First-principles data

When an In atom (bonded to 4 O; to 5 O without the defect; 2.77 Å from the defect) at interstitial H (charge -1; as H on metal; nearest metals In at 1.8 Å, In at 2.2 Å, Ga at 2.6 Å, In at 2.8 Å and In at 3.4 Å) in a-In–Ga–Zn–O with cation ratio In:Ga:Zn = 3:1:1 is calculated with DFT (r2SCAN) (remark: such values missed their lab check, which had only other elements; a learned potential made the glass; usually not the lowest form at this charge; includes a lasting rearrangement of the glass), the quadrupole coupling C_Q of ¹¹⁵In is 158 MHz and the field-gradient asymmetry η is 0.89.
We ran rev-vdW-DF2//r2SCAN+rVV10 on the reaction SiMe3(NMe2) → C5H14NSi* + H* (by C-H scission; SiMe3(NMe2) = (dimethylamino)trimethylsilane) on disordered RuO2 on Ru(0001) with an OH density of 3.8 nm⁻² (ruthenium native-oxide model) (supercell area of 1.57 nm²) (remark: r2SCAN+rVV10 missed its lab check on barriers; includes a change of the surface's moments; includes a rearrangement of the surface; its electronic state is in doubt; one patch of a glass that a learned potential made) and found that its activation barrier (from the adsorbed state) is 1.15 eV.
We ran RPBE on S substituting for Co at the coincidence interface of Si-terminated CoSi2(111) with Ta-terminated WC-type TaN(0001) (one solute per 0.86 nm² of interface, lattice-matched at 7:12 surface cells with a 10.9° twist, mismatch strain of -2.2% and -2.2% taken up by TaN) (remark: the same calculation in r2SCAN missed its lab check; an idealized interface, with no sites tried inside the TaN; the conductor would break within itself first) and found that its Rice-Wang change in the work of separation per solute atom (negative if embrittling) (solute on the CoSi2 fracture surface) is -1.95 eV.
We ran HSE06 ΔSCF on r2SCAN+rVV10 geometries on a Hf atom (in a molecule with no bond to the surface; bonded to 3 N and 5 C) of intact adsorbed HfCp(NMe2)3 on a-SiO2 (4.1 Si-CH3/nm²) (surface concentration Γ = 0.69 nm⁻²) (remark: not checked against measurements; one small patch, and a learned potential made the glass; less sure for a transition metal in a compound) and found that its core-level Hf 4f7/2 binding-energy shift (relative to Hf bonded to 3 N and 5 C in gaseous HfCp(NMe2)3) is -0.62 eV.
When the initial uptake of MoO2Cl2 after the inhibitor (dimethylamino)trimethylsilane (100 Pa; a full layer wherever it stays) on bare Mo(110) versus 4H-SiC(0001), with one OH on each top Si atom (precursor pressure at the surface 10 Pa) is calculated with transition-state theory on optB88-vdW//r2SCAN+rVV10 (no better than guessing on published processes) (remark: r2SCAN+rVV10 missed its lab check on sticking probabilities; first steps on ideal surfaces, not a film's selectivity; this approach missed its lab check on selectivity; uptake on Mo(110) may be too high; uptake on hydroxylated SiC is rough), the log10 of the uptake rate on Mo(110) over that on hydroxylated SiC (250 °C) is 8.5, the log10 of the uptake rate on Mo(110) over that on hydroxylated SiC (400 °C) is 7.9 and the log10 of the uptake rate on Mo(110) over that on hydroxylated SiC (550 °C) is 7.5.
When the etch step (*Si)SiCl3 + *Si-Cl → *Si-*Si + SiCl4(g) (SiCl4 leaving, with a neighbour's Cl; once the site has reacted with 2 Cl2) on Si(100)-(2×1):Cl with one Cl on each dimer atom (cell area 1.18 nm²) is calculated with r2SCAN+rVV10 (remark: this method missed its lab check on desorption; includes the strain of a crowded layer), the reaction energy (to the separated products) is -0.55 eV.
We ran r2SCAN ΔSCF on r2SCAN+rVV10 geometries on a Hf atom (bonded to 4 N, and to 2 F of the surface) of intact adsorbed Hf(NMe2)4 on fluorinated monoclinic HfO2(-111) surface (18.3 F/nm²) (surface concentration Γ = 0.76 nm⁻²) (remark: not checked against measurements; the surface is metastable, as it has a lower form; a bond of the surface opens; less sure for a transition metal in a compound) and found that its core-level Hf 4f7/2 binding-energy shift (relative to Hf bonded to 4 N in gaseous Hf(NMe2)4) is 2.89 eV, its initial-state part of the Hf 4f7/2 shift (relative to Hf bonded to 4 N in gaseous Hf(NMe2)4) is 3.74 eV and its final-state (screening) part of the Hf 4f7/2 shift (relative to Hf bonded to 4 N in gaseous Hf(NMe2)4) is -0.85 eV.
We ran LAK on r2SCAN geometries on an O atom (bonded to 2 In and 1 Zn; 3.03 Å from the defect) at an O vacancy holding one H (charge +1; as H on metal; the missing O was bonded to 4 In and 1 Zn; nearest metals Zn at 1.9 Å, In at 2.4 Å, In at 2.6 Å, In at 2.8 Å and In at 2.8 Å) in amorphous In-Zn oxide (In:Zn = 5:1) (remark: such values missed their lab check; a learned potential made the glass) and found that its quadrupole coupling C_Q of ¹⁷O is 4.61 MHz.
We ran r2SCAN-D4//ωB97X-D3(BJ) on the gas-phase dissociative electron attachment e⁻ + ZnEt(OiPr) → Zn(OiPr) + C2H5⁻ (remark: not checked against measurements) and found that its thermochemical threshold energy at 0 K is 3.15 eV.
We ran transition-state theory on rev-vdW-DF2//r2SCAN+rVV10 on Mo(CO)6 adsorbed on OH-functionalized 4H-SiC(0001) with one group on each top-layer Si atom (0.98 nm² surface unit cell, gas-phase pressure of 10 Pa) (remark: not checked against measurements; on the hexagonally stacked one of this polytype's two terraces) and found that its log10 of the equilibrium fractional coverage by the intact molecule, ignoring reactions (250 °C) is -10.6.
We ran r2SCAN-D4//ωB97X-D3(BJ) on the loss of H⁻ from PH2Br on gas-phase electron attachment to leave neutral PHBr (remark: not checked against measurements) and found that its thermochemical threshold energy at 0 K is 2.43 eV.
When Al(tBu)3 adsorbed on hydroxylated α-Al2O3(0001), with 15.3 bridging OH per nm² (coverage 0.73 per nm², intact) is calculated with r2SCAN+rVV10 (remark: a bond of the surface opens), the deformation energy of the surface is 1.63 eV, the deformation energy of the adsorbate is 0.83 eV, the interaction energy of the deformed adsorbate and surface is -3.39 eV and the nonlocal dispersion term of the adsorption energy is -0.79 eV.
We ran LC-ωPBE-D3(BJ)/SMD//B3LYP-D4 with no outer waters on the aqueous conversion of [MnCl3(H2O)2]⁻ (trigonal bipyramidal, sextet) to [MnCl3(H2O)]⁻ (tetrahedral, sextet) (liquid water as the balancing species) (remark: not checked against measurements) and found that its standard Gibbs energy change at 25 °C is -8.8 kJ/mol.
When Pca2_1 ZrO2:(La,Ti) with 12.5% La and 6.25% Ti on the cation sublattice and 3.12% charge-compensating V_O on the O sublattice (zero stress, one Zr26La4Ti2O62 special quasirandom structure (SQS)) is calculated with r2SCAN+rVV10 (remark: the polar phase is strongly distorted), the volume per cation site is 34.91 Å³ and the mean polar displacement of the anions from their fluorite sites is 0.170 Å.
We ran r2SCAN+SOC + Boltzmann transport with a constant mean free path on KRh2P2 in No. 139 (r2SCAN lattice parameters and atomic positions) (remark: not checked against measurements) and found that its transverse orbital magnetoresistance Δρ/ρ (averaged over three axes, with field times mean free path at 100 T nm) is 0.66 %, its transverse orbital magnetoresistance Δρ/ρ (averaged over three axes, with field times mean free path at 1000 T nm) is 28 %, its longitudinal orbital magnetoresistance Δρ/ρ (averaged over three axes, with field times mean free path at 100 T nm) is 0.29 % and its longitudinal orbital magnetoresistance Δρ/ρ (averaged over three axes, with field times mean free path at 1000 T nm) is 14 %.
When rhombohedral InGaZnO4 (R3m) with Nb substituting for 25% of the Zn (3.1×10²¹ dopants per cm³) (host crystal with unmixed Ga and Zn layers at its undoped r2SCAN lattice constants, regularly spaced neutral dopants, without spin-orbit effects) is calculated with HSE06 on r2SCAN geometries (remark: not checked against measurements), the Fermi level above the conduction band edge (undoped host with as many electrons in rigid bands) is 2.006 eV and the density of states at the Fermi level (undoped host with as many electrons in rigid bands) is 3.2e+21 per eV per cm³.
We ran HSE06//r2SCAN+rVV10 on hydroxylated bixbyite In2O3(111), with 3.4 bridging OH per nm², after replacing 0.6 OH per nm² by Cl (1.78 nm² cell) and found that its highest occupied level of the slab's upper half (relative to vacuum) is -6.80 eV and its lowest unoccupied level of the slab's upper half (relative to vacuum) is -4.04 eV.
We ran r2SCAN+rVV10 on TiO2 (rutile) ((101) film at -0.5% biaxial strain, space group P21/c, the ideal rutile cell's axes) (remark: this method missed its lab check; r2SCAN+rVV10 missed a lab check of how strain shifts anatase's soft mode; undoped rutile TiO2 comes out much too soft) and found that its soft-mode frequency along a is 112 cm-1, its soft-mode frequency along b is 123 cm-1, its soft-mode frequency along c is 112 cm-1, its soft-mode share of the ionic permittivity along a is 0.49, its soft-mode share of the ionic permittivity along b is 0.96 and its soft-mode share of the ionic permittivity along c is 0.63.
We ran ωB97M-V//ωB97X-D3(BJ) on the gas-phase dissociative ionization e⁻ + MoO2Cl(OiPr) → MoOCl(OiPr)⁺ + O + 2 e⁻ (remark: not checked against measurements) and found that its thermochemical threshold energy at 0 K is 14.14 eV.
We ran r2SCAN-D4/SMD//B3LYP-D4 on the aqueous cleavage of the Si-N bond of Si(OH)3-N(SiH3)2 (a cluster model of silicon nitride) by HF2⁻ with NH4⁺ (3 further explicit waters, etchant at 1 mol/L, its parts already together, associative path) (remark: this method missed its lab check) and found that its Gibbs energy of the reactant complex relative to the separated reactants (25 °C) is 10.6 kJ/mol, its Gibbs energy of the first transition state relative to the separated reactants (Si-F forms and H transfer, 25 °C) is 46.6 kJ/mol, its Gibbs energy of the first intermediate relative to the separated reactants (adduct, 25 °C) is 27.7 kJ/mol, its Gibbs energy of the second transition state relative to the separated reactants (H transfer, 25 °C) is 64.7 kJ/mol, its Gibbs energy of the second intermediate relative to the separated reactants (adduct, 25 °C) is 23.1 kJ/mol and its Gibbs energy of the third transition state relative to the separated reactants (Si-N breaks, 25 °C) is 22.9 kJ/mol.
When gas-phase dissociative attachment (e + Rh(CO)2 → CO + Rh(CO)⁻) is calculated with PBE0-D3(BJ)//ωB97X-D3(BJ) (remark: not checked against measurements), the thermochemical threshold energy at 0 K is 0.49 eV.
We ran HSE06 on r2SCAN geometries on a Zn atom (bonded to 4 O at 1.94 to 2.19 Å) in amorphous Ga-Zn oxide (Ga:Zn = 1:5) (defect-free, quenched sample 1) (remark: such values missed their lab check; a learned potential made the glass) and found that its quadrupole coupling C_Q of ⁶⁷Zn is 23.7 MHz.
When perovskite KTaO3 ((001) film at -1% biaxial strain, space group P4mm, pseudocubic axes a ≤ b) is calculated with r2SCAN+rVV10 (remark: not checked against measurements), the lattice constant a is 3.942 Å, the lattice constant b is 3.942 Å, the lattice constant c is 4.003 Å, the volume per formula unit is 62.21 Å³ and the mean bond angle at the anions that join octahedra is 177.9 degrees.
We ran r2SCAN on HSE06 geometries on N_O–Vac_O in β-Ga2O3 in No. 12 (charge 0, spin 1/2, on the O site with 3 Ga at a mean 1.91 Å and the O site with 4 Ga at a mean 2.01 Å, about Cs symmetry, nucleus: O with 3 Ga at 1.84 to 1.94 Å, 3.48 Å from the atom with the most spin, mean of 2 alike) (remark: this charge is never the stable one; in a test radical the isotropic part was over 25% off the all-electron value) and found that its isotropic ¹⁷O hyperfine coupling a is -8.12 MHz and its axial ¹⁷O hyperfine coupling b (A∥ = a + 2b) is -1.51 MHz.